Computed values

Interstitial Mo in 4H-SiC [P63mc] (4H polytype, neutral, averaged over directions) was studied in PBEsol (partly with r²SCAN force constants) + T-matrix and Boltzmann transport (remark: the same calculation in r2SCAN missed its lab check; from a small supercell, whose images affect the defect strongly; the force constants are rough), where its lattice thermal conductivity at 300 K (1e17 defects/cm³) equals 423 W/(m K), its lattice thermal conductivity at 300 K (1e18 defects/cm³) equals 406 W/(m K), its lattice thermal conductivity at 300 K (1e19 defects/cm³) equals 307 W/(m K) and its lattice thermal conductivity at 300 K (1e20 defects/cm³) equals 141 W/(m K).